Computed values

r2SCAN on HSE06 geometries predicts that a complex of a Sc-for-Hf substitution and a Ti-for-Hf substitution in monoclinic HfO<sub>2</sub> (charge 0, spin 1/2, about C1 symmetry, nucleus: Hf with 7 O at 2.03 to 2.22 Å, 2.15 Å from the atom with the most spin) (remark: a lower, rearranged state exists; the isotropic part lacks core polarization) has a ¹⁷⁷Hf Fermi contact hyperfine interaction of -16.9 MHz and an axial part (A∥ − A<sub>iso</sub>)/2 of the ¹⁷⁷Hf hyperfine tensor of -0.54 MHz.